According to DFT-r2SCAN, ordered In₀.₂₅Ga₀.₇₅N(210) surface (Pmn2₁) has a surface energy of 1.69 J/m2.

At the r2SCAN+rVV10 level, GeIn₃O₆(110) surface (Ia3̄) shows a surface energy of 0.60 J/m2.

According to DFT-r2SCAN, the (112) surface of Ni3Ge (I4/mmm) (no spin) has a surface energy of 1.67 J/m2.

At the DFT-r2SCAN level, BiGa₄Sb₃(210) surface (Pmn2₁) shows a surface energy of 0.43 J/m2.